Simulation summary

- the reaction MoO2(C2H4)F* → MoO2F* + C2H4* on Mo(110): RPBE//rev-vdW-DF2 activation energy (E$_{a}$) relative to the adsorbed reactant state 0.42 eV
- CH$_{3}$CH$_{2}$OH* dissociation to CH$_{2}$CH$_{2}$OH* and H* on the Ru(0001) surface with 1.9 preadsorbed EtCp ligands per nm², slab cell with a surface area of 1.59 nm²: rev-vdW-DF2 (remark: this method missed its lab check on clean surfaces' barriers) activation energy (E$_{a}$) relative to the adsorbed reactant state 0.90 eV, E$_{a}$ of the reverse step, with the products adsorbed apart as the reference 1.11 eV
- dissociation step *Al(CH$_{3}$)I$_{2}$ → *AlI$_{2}$ + *CH$_{3}$ on the (111) facet of Cu: optB88-vdW//rev-vdW-DF2 (remark: the same calculation in rev-vdW-DF2 missed its lab check) activation energy (E$_{a}$) relative to the adsorbed reactant state 1.26 eV, transition-state level on the energy profile, with the gas-phase reactant as zero -0.94 eV
- reaction cyclo[C(CH3)CH2CH2CHCH]* → MeCpH* + H* on Ir(211), MeCpH: 1-methylcyclopentadiene: RPBE//rev-vdW-DF2 activation energy (E$_{a}$) relative to the adsorbed reactant state 0.33 eV
- CHNC(CH$_{3}$)NCH* dissociation to CHNC(CH$_{3}$)NC* + H* on the CoAl(110) surface exposing both Al and Co: rev-vdW-DF2 (remark: this method missed its lab check) activation energy (E$_{a}$) relative to the adsorbed reactant state 0.33 eV
- elementary step SiH$_{2}$N(C(CH$_{3}$)(NCH(CH$_{3}$)$_{2}$))(CH(CH$_{3}$)$_{2}$)* → SiHN(C(CH$_{3}$)(NCH(CH$_{3}$)$_{2}$))(CH(CH$_{3}$)$_{2}$)* + H* over CoSi$_{2}$(111) with Si termination: RPBE//rev-vdW-DF2 activation energy (E$_{a}$) relative to the adsorbed reactant state 0.45 eV
- the reaction CH2CC* → CHCC* + H* on Al/Ni-terminated NiAl(110): rev-vdW-DF2 (remark: this method missed its lab check) activation energy (E$_{a}$) relative to the adsorbed reactant state 1.28 eV
- bond scission of adsorbed SiCl$_{2}$N(CH$_{3}$)$_{2}$ that gives N(CH$_{3}$)$_{2}$* and SiCl$_{2}$* on the Si-terminated (111) surface of NiSi$_{2}$: RPBE//rev-vdW-DF2 activation energy (E$_{a}$) relative to the adsorbed reactant state 0.80 eV
- reaction cyclo[C(CH2CH3)CH2CH2CHCH]* → EtCpH* + H* on Ni/Si-terminated NiSi(111), EtCpH: 1-ethylcyclopentadiene: r²SCAN+rVV10//rev-vdW-DF2 (remark: the same calculation in rev-vdW-DF2 missed its lab check) activation energy (E$_{a}$) relative to the adsorbed reactant state 1.29 eV
- the reaction Al(N(CH3)2)I* → Al(N(CH3)2)* + I* on Al/Sc-terminated Al3Sc(111): r²SCAN+rVV10//rev-vdW-DF2 (remark: the same calculation in rev-vdW-DF2 missed its lab check) activation energy (E$_{a}$) relative to the adsorbed reactant state 0.32 eV
- the reaction CH2CHCCH* → CH2CHCC* + H* on Al-terminated Al3Ta(110): r²SCAN+rVV10//rev-vdW-DF2 (remark: the same calculation in rev-vdW-DF2 missed its lab check) activation energy (E$_{a}$) relative to the adsorbed reactant state 1.26 eV, transition-state level on the energy profile, with the gas-phase reactant as zero -0.95 eV
- carbon-depositing step CNH* → NH* + C* on mixed aluminum/rhodium-terminated RhAl(110): optB88-vdW//rev-vdW-DF2 (remark: the same calculation in rev-vdW-DF2 missed its lab check) activation energy (E$_{a}$) relative to the adsorbed reactant state 1.92 eV
- MoN(CO)₃* → Mo(CO)₃* + N* on the Mo/N-terminated β-Mo₂N(001) surface: r²SCAN+rVV10//rev-vdW-DF2 (remark: the same calculation in rev-vdW-DF2 missed its lab check) activation energy (E$_{a}$) relative to the adsorbed reactant state 0.43 eV
- ligand dissociation step AlH$_{2}$(Me-amd)(ad) → AlH$_{2}$(ad) + Me-amd(ad) on rhodium (111), Me-amd: N,N'-dimethylacetamidinate: r²SCAN+rVV10//rev-vdW-DF2 (remark: the same calculation in rev-vdW-DF2 missed its lab check; a bond is so stretched that an adsorbate may be little more than its pieces; the slab's lower magnetic state isn't used) activation energy (E$_{a}$) relative to the adsorbed reactant state 0.70 eV
- elementary step CHCHCHCC* → CHCHCH* + C2* over the Si termination of hexagonal MoSi$_{2}$(10$\bar{1}$1): rev-vdW-DF2 (remark: this method missed its lab check) activation energy (E$_{a}$) relative to the adsorbed reactant state 2.23 eV
- the reaction Hf(MeCp)(NH2)* → Hf(MeCp)(NH)* + H* on Hf/N-terminated HfN(100): optB88-vdW//rev-vdW-DF2 (remark: the same calculation in rev-vdW-DF2 missed its lab check; the program warned about an electronic state; the barrier may be too low, as DFT didn't follow the whole path) activation energy (E$_{a}$) relative to the adsorbed reactant state 0.72 eV